[rev-vdW-DF2] cyclo[C(CH2CH3)CH2CH2CH2CH2CH2]_ads → cyclo[C(CH2CH3)CH2CH2CH2CH2CH]_ads + H_ads at the molybdenum (321) surface (remark: not checked against measurements): reaction energy at infinite separation of the adsorbed species = -0.70 eV
[HSE06] alpha-quartz SiO2, Y atom occupying a Si lattice site (Y_Si), charge +1, spin 1, about C1 symmetry, nucleus: O with 1 Si at 1.67 Å and 1 Y at 2.38 Å, 2.84 Å from the atom with the most spin (remark: a lower, rearranged state exists): p-projected spin magnetization within the atom's PAW sphere = 0.690 electrons
[HSE06 (partly with r2SCAN force constants) + T-matrix and Boltzmann transport] monoclinic Ga2O3, H atom occupying an O lattice site (H_O), three-coordinate oxygen site bonded to two tetrahedral gallium atoms, defect charge +1, 1 × 10²⁰ defects per cm³, scattering by free carriers excluded, orientationally averaged (remark: the same calculation in r2SCAN missed its lab check on dopants that give free carriers; the defect's scattering is probably a little low): lattice thermal conductivity at 300 K with defect scattering from force-constant changes only = 14.8 W/(m·K)
[LAK on r2SCAN geometries] amorphous InGaZnO4, Zn atom (bonded to 4 O; 2.98 Å from the defect) at interstitial H (charge +1; as a hydroxyl; nearest metals Ga at 2.4 Å, Zn at 2.5 Å, Zn at 2.7 Å, Zn at 2.8 Å and Ga at 3.0 Å) (remark: such values missed their lab check; a learned potential made the glass): nuclear quadrupole coupling constant C_Q of ⁶⁷Zn = -14.6 MHz
[r2SCAN] diamond-cubic Ge (space group Fd-3m), Nb on Ge's site, net spin 1 μB at charge 0 and 2 μB at charge -1 (remark: one charge would lose its carrier to a band; such values missed their lab check): luminescence band width at 0 K for capture of an electron by the defect with charge 0 = 0.05 eV
[B2GP-PLYP-D3(BJ)//ωB97X-D3(BJ)] TiClI + Cl⁺ + 2e⁻ channel in the electron ionization of gas-phase TiCl2I (remark: not checked against measurements): thermochemical threshold at 0 K = 17.32 eV
[rev-vdW-DF2//r2SCAN+rVV10] Si(100)-(2×1), with one Cl on each dimer atom, etch step (*Si)2(*SiCl)SiCl → the surface without it + SiCl2(g) (SiCl2 leaving, with its neighbour's Cl), 1.18 nm² cell (remark: not checked against measurements): energy change of the step to separated products, at the best site found = 4.85 eV
[rev-vdW-DF2] Ir(CH2CHCHCH2)_ads → Ir_ads + CH2CHCHCH2_ads on iridium (211) (remark: this method missed its lab check; the barrier may be too low, as DFT didn't follow the whole path; the saddle is mainly another motion than the bond's breaking): Ea from the adsorbed reactant = 0.88 eV
[PBEsol] Pb:HfO2 in the antipolar Pbca phase, 3.12 cation% Pb, with compensating V_O on 1.56% of O sites, zero pressure, one Hf31PbO63 SQS (remark: not checked against measurements): min(apc, bpc, cpc) = 4.987 Å, length of the middle pseudocubic axis = 5.067 Å, pseudocubic long-axis length = 5.233 Å
[r2SCAN] cubic W (space group Im-3m, cubic), (111) biaxial tension, equal in-plane strains, zero out-of-plane normal stress (remark: past the first instability in r2SCAN): d(W–W) of the most stretched bond at a biaxial strain of 24% = 3.311 Å
[scalar-relativistic MP2] an isolated pair of neutral Se and Pd atoms, lowest electronic state found, head-on collision, by centre-of-mass energy (remark: not checked against measurements): minimum approach distance at an energy of 1 eV = 1.750 Å, minimum approach distance at an energy of 3 eV = 1.681 Å, minimum approach distance at an energy of 10 eV = 1.539 Å, minimum approach distance at an energy of 30 eV = 1.350 Å, minimum approach distance at an energy of 100 eV = 1.112 Å, minimum approach distance at an energy of 300 eV = 0.887 Å
[HSE06] amorphous HfO2 on amorphous Al2O3, O atom (bonded to 1 Al at 1.80 Å and 2 Hf at 2.01 to 2.27 Å; 4.9 Å from the defect's centre; 1.6 Å into the amorphous HfO2 from the interface) at an O vacancy (charge 0; 1.0 Å into the amorphous Al2O3 from the interface) in a stack (remark: one small model of the interface): ground-state IAO charge of O = -0.80 e
[r2SCAN + Landauer transport] C at the symmetric tilt GB in hcp Ru with boundary plane (11-22) and tilt axis [1-100], interstitial solute, N/A = 1.06 nm⁻² (remark: this method missed its lab check on pure metals' clean boundaries; may not be converged): solute-induced increase in specific grain boundary resistance = 0.005 fΩ m², resistance-area product = 0.397 fΩ m², mean probability of electron backscattering at the interface = 40.0 %, areal Landauer conductance = 1.008 ×10¹⁵ S/m²
[harmonic transition-state theory on RPBE//rev-vdW-DF2] *Al(CH3CH(CH2)CH3)2 + *RhF6 → *Al(CH3CH(CH2)CH3)2F + *RhF5 step over the Al–Rh-terminated RhAl (110) facet (remark: further bonds break past the saddle): log10 of the reverse rate constant in s⁻¹ at 300 °C, per site at unit coverages = -20.3
[rev-vdW-DF2] interstitial F in the Cu(111) subsurface, 2.0 × 10¹⁴ F atoms/cm², most stable position in the 2.15–4.3 Å depth range: frequency ν of the softest of the three localized F modes with the host held fixed = 304 cm⁻¹, F vibrational frequency (second highest of three modes, frozen lattice) = 312 cm⁻¹, frequency ν of the stiffest of the three localized F modes with the host held fixed = 419 cm⁻¹
[HSE06-D3(BJ)//r2SCAN+rVV10] H-covered GaP(001), 2×2 reconstructed, reaction AsH3(g) + H* → AsH2* + H2(g) (exchange with a surface group; the molecule's H atom bonds to the surface group's H atom, and the rest of the molecule stays on the surface) at a surface P atom, one H per dimer, 1.18 nm² cell (remark: not checked against measurements): activation energy with respect to the adsorbed reactant = 1.42 eV, apparent activation energy (TS relative to the separated reactants) = 1.02 eV, reverse activation barrier measured from the adsorbed final state = 0.75 eV, overall energy barrier including desorption (largest rise from any state to a later one) = 1.42 eV
[scalar-relativistic CCSD(T)] pair of neutral Li and O atoms in vacuum, lowest state found, E(AB) − E(A) − E(B) (remark: not checked against measurements): pair potential V(r) at r = 0.25 Å = 397.2 eV, pair potential V(r) at r = 0.3 Å = 259.9 eV, pair potential V(r) at r = 0.35 Å = 175.9 eV, pair potential V(r) at r = 0.4 Å = 123.0 eV, pair potential V(r) at r = 0.45 Å = 88.79 eV, pair potential V(r) at r = 0.5 Å = 66.22 eV
[PBE0-D3(BJ)//ωB97X-D3(BJ)] gaseous Cu(OAc)2, name: bis(acetato)copper (remark: not checked against measurements; the double hybrid and the other functionals disagree): AEA with rearrangement upon electron attachment = 2.31 eV, anion VDE (rearranged anion structure) = 3.80 eV
[r2SCAN+rVV10//rev-vdW-DF2] solid Ti(C13H21)(Me)3 (C13H21 has SMILES CC(C)(C)c1cc[c-](C(C)(C)C)c1), molecular solid, P21/c, 4 f.u. per primitive cell, assumed isostructural with the hafnium analogue (remark: the same calculation in rev-vdW-DF2 missed its lab check on differences between like compounds): static-lattice sublimation energy = 100.4 kJ/mol, approximate solid-to-gas enthalpy change at 298 K (static energy change − 2RT) = 95.5 kJ/mol
[PBEsol on r2SCAN geometries] orthorhombic TiSi2 (space group Fddd, orthorhombic), Pd diffusing by the vacancy mechanism, on the Si sublattice, in a pair with one Si vacancy, cell setting with a < b < c (remark: not checked against measurements): vacancy–solute binding energy, positive for attraction = 0.76 eV
[r2SCAN+rVV10] phosphosilicate glass with one P to eight Si (modelled as Si32P4O74), reaction P=O + NH3 → P(NH2)-OH of one molecule with one P=O bond, at one 1.45 Å bond picked as typical, with the attacked P bonded to 4 O, and the double bond's O to 1 P (remark: this method missed its lab check on reaction energies; the glass is a bond-switching model; other bonds change too): reaction free energy ΔG (T = 25 °C, p = 1 bar for each gas) = 1.17 eV, reaction free energy ΔG (T = 400 °C, p = 1 bar for each gas) = 1.83 eV, reaction free energy ΔG (T = 900 °C, p = 1 bar for each gas) = 2.67 eV
[ωB97M-V/SMD//B3LYP-D4] cleavage of the Ge–Ge bond in the Ge cluster model GeH(OH)2-GeH3 by aqueous OH⁻, plus 3 explicit H2O, etchant conc. 1 M, proceeding associatively (remark: this method missed its lab check; ωB97M-V's barriers for Ge and SiGe are far above those from measured etch rates): gas-phase electronic component of the free-energy barrier at 25 °C = -79.3 kJ/mol, continuum solvation correction ΔΔG_solv to the free-energy barrier at 25 °C = 93.3 kJ/mol, ΔZPE term of the free-energy barrier ΔG‡ at 25 °C = 2.1 kJ/mol, thermal enthalpy contribution to ΔG‡ at 25 °C = -4.4 kJ/mol, entropy term (-TΔS) of the free energy barrier at 25 °C = 63.2 kJ/mol
[LAK + Boltzmann transport with a constant relaxation time] orthorhombic Ba2Cd3Bi4 (space group Cmce, orthorhombic), crystal structure from r2SCAN, cell edges a, c, b in order of increasing length (remark: the same calculation in r2SCAN missed its lab check on Hall coefficients for a constant mean free path; without dispersion, so weakly bound layers or chains may lie too far apart; the mean Hall coefficient's sign depends on the scattering that is assumed; may not be converged; so anisotropic that a polycrystal's value can lie far from the mean): weak-field ordinary Hall coefficient at 295 K with the magnetic field along the a axis = -22.9 ×10⁻¹⁰ m³/C, weak-field ordinary Hall coefficient at 295 K with the magnetic field along the b axis = -0.846 ×10⁻¹⁰ m³/C, low-field ordinary Hall coeff. (295 K, B ∥ c, n-type negative) = -5.48 ×10⁻¹⁰ m³/C, direction-averaged ordinary low-field Hall coefficient RH at 295 K (negative for electrons) = -9.74 ×10⁻¹⁰ m³/C
[LC-ωPBE-D3(BJ)/SMD//B3LYP-D4] breaking of the Si-N bond by HF2⁻(aq) in SiN_x modeled as the cluster Si(NH2)2F-NH2, plus 3 explicit H2O, etchant conc. 1 M, proceeding associatively (remark: this method missed its lab check; the change with temperature is unreliable; ωB97M-V's Si-N barriers are far below those from measured etch rates): log10(k_Eyring/s⁻¹) per bond at 80 °C with 1 mol/L etchant = 5.3
[r2SCAN+rVV10] wurtzite Al0.67Sc0.33N with Ga on 16.7% of the cation sites, (0001) film at -1% biaxial strain, one quasi-random Al24Sc16Ga8N48 cell, lowest unconstrained path found for polarization reversal in 48 formula units (remark: not checked against measurements): energy barrier for polarization reversal = 74.5 meV per formula unit
[r2SCAN+rVV10//rev-vdW-DF2] Cu(hfac) adsorbed on Al-terminated θ-CuAl2(001), hfac: hexafluoroacetylacetonate (remark: the same calculation in rev-vdW-DF2 missed its lab check): energy of formation from Cu(s), H2O(g), CH4(g), HF(g) and H2(g) = 7.50 eV
[ωB97M-V//ωB97X-D3(BJ)] gas-phase dissociation CF2=CH⁻ → C2HF + F⁻, parent molecule: 2,2-difluorovinyl radical (remark: not checked against measurements): energy change on dissociation at 0 K = 1.34 eV
[r2SCAN+rVV10] AlMe2Cl adsorbed on hydroxylated α-Al2O3(0001), with 15.3 bridging OH per nm², associative (non-dissociative) adsorption at 0.73 nm⁻²: shortest Al_ads–O_surf bond distance = 1.90 Å, shortest H-bond distance r(H···Cl), surface O-H donor = 2.23 Å, largest adsorption-induced change in Al-Cl bond length = 0.119 Å, largest adsorption-induced change in Al-C bond length = 0.040 Å
[rev-vdW-DF2] Si replacing one Ni atom at a depth of 4.4 Å in Ni-terminated δ-Ni2Si(100), shortest axis b, longest axis c (remark: this method missed its lab check on pure metals; the clean slab may be magnetic): Si_Ni defect formation energy (μ_Si from solid Si, μ_Ni from ferromagnetic bulk Ni) = 1.50 eV
[DD-PBE0 on r2SCAN geometries] interstitially incorporated Al in amorphous SrTiO3, EF halfway between the valence and conduction band edges (remark: not checked against measurements; a learned potential made the glass): stable charge state q = 3 e
[binary-encounter-Bethe (BEB) theory on Hartree-Fock orbitals with an ωB97M-V threshold] gaseous MoF3, name: molybdenum trifluoride (remark: not checked against measurements; Hartree-Fock's electronic state may differ from DFT's): electron-impact TICS at 70 eV = 6.26 Å², electron-impact TICS at 100 eV = 6.72 Å², electron-impact TICS at 200 eV = 6.19 Å², electron-impact TICS at 500 eV = 4.10 Å², electron-impact TICS at 1000 eV = 2.61 Å²
[HSE06 on r2SCAN+rVV10 geometries] free-standing (100) slab of monoclinic (P21/c) ZrO2 with 6 cation layers, surface loading of 4 H2O for every 28 Å² of each face (remark: the same calculation in r2SCAN+rVV10 missed its lab check): surface energy γ (mean of both faces, relative to the crystal and free H2O at 0 K) = -0.61 J/m2, energy of adsorption on the initially bare film, per H2O (negative when energetically favoured) = -0.965 eV